First-principles data

Q: What does DFT-r2SCAN give for copper cadmium germanium sulfide (Cu₂CdGeS₄) in Pc?
A: The net moment is 0.00 μB per atom.

Q: What does DFT-r2SCAN give for Tm₃Y₂Pt₄ in P2₁/c (remark: 4f moments left out)?
A: The net moment is 0.00 μB per atom.

Task: estimate the r2SCAN+rVV10 result for Al₂Te₅ in I4/m.
Answer: net moment 0.00 μB per atom

Task: estimate the DFT-r2SCAN result for HfTi₃CN₃ in Pm3̄m.
Answer: net moment 0.00 μB per atom

Task: estimate the r2SCAN+rVV10 result for NaLaSe₂ in R3̄m.
Answer: net moment 0.00 μB per atom

Q: What does DFT-r2SCAN give for MoCo₂ in Cmcm?
A: The net moment is 0.00 μB per atom.

Q: What does r2SCAN+U give for barium nickel tantalate (Ba₃NiTa₂O₉) in P3̄m1?
A: The net moment is 0.00 μB per atom.

Task: estimate the DFT (LDA) result for m-hafnium dioxide.
Answer: net moment 0.00 μB per atom

Q: What does r2SCAN+rVV10 give for Cu2CdSnSe3S in Cm?
A: The net moment is 0.00 μB per atom.

Q: What does r2SCANh give for Pb₁₆ZrTi₇O₃₂ in Cm?
A: The net moment is 0.00 μB per atom.

Task: estimate the DFT-r2SCAN result for Re₂Fe₃Al₄ in C2/m.
Answer: net moment 0.30 μB per atom

Task: estimate the DFT-r2SCAN result for tetratantalum hafnium pentacarbide (HfTa₄C₅) in I4/m.
Answer: net moment 0.00 μB per atom

Task: estimate the DFT-HSE06 result for Ca₃BN₃ in P4/mmm.
Answer: net moment 0.00 μB per atom

Task: estimate the r2SCAN+rVV10 result for cobalt arsenic sulfide (CoAsS) in P2₁3.
Answer: net moment 0.00 μB per atom

Task: estimate the DFT-r2SCAN result for Sr₅B₄TeO₁₄ in P4/mnc.
Answer: net moment 0.00 μB per atom

Q: What does r2SCAN+rVV10 give for Sr₂O(CN₂) in R3̄m?
A: The net moment is 0.00 μB per atom.

Task: estimate the DFT-r2SCAN result for CaHf15Ge16 in Cm.
Answer: net moment 0.00 μB per atom

Task: estimate the DFT-r2SCAN result for Zr₅Al in Cmmm.
Answer: net moment 0.00 μB per atom

Task: estimate the rev-vdW-DF2 result for DyHCl₂ in P6₃/mmc (remark: 4f moments left out).
Answer: net moment 0.00 μB per atom

Task: estimate the r2SCANh result for Ag3PTe4 in Pmn21.
Answer: net moment 0.00 μB per atom

Task: estimate the DFT-r2SCAN result for YNiO3 in Pnma.
Answer: net moment 0.20 μB per atom

Task: estimate the DFT-r2SCAN result for lead orthostannate (Pb₂SnO₄) in P4₂/mbc.
Answer: net moment 0.00 μB per atom

Task: estimate the DFT-r2SCAN result for Zr2Tc in Cmcm.
Answer: net moment 0.00 μB per atom

Task: estimate the DFT-r2SCAN result for CdGa4Sb4S in R3m.
Answer: net moment 0.00 μB per atom

Q: What does DFT-HSE06 give for CaB4O7 in Pmn21?
A: The net moment is 0.00 μB per atom.

Task: estimate the DFT-r2SCAN result for LaCu2Zn9 in I41/amd.
Answer: net moment 0.00 μB per atom

Task: estimate the optB86b-vdW result for BeGeAs₂ in I4̄2d.
Answer: net moment 0.00 μB per atom

Q: What does DFT-r2SCAN give for Ra₈ZrTi₇O₂₄ in I4mm?
A: The net moment is 0.00 μB per atom.

Q: What does revTPSS give for Y₄CoGa₁₂ in Im3̄m?
A: The net moment is 0.00 μB per atom.

Task: estimate the DFT-HSE06 result for CaSnGeO₅ in C2/c.
Answer: net moment 0.00 μB per atom

Task: estimate the r2SCAN+rVV10 result for CaB₂C₆ in Fmm2.
Answer: net moment 0.00 μB per atom

Q: What does r2SCAN+rVV10 give for Sr₃Ga₂O₆ in I4/mmm?
A: The net moment is 0.00 μB per atom.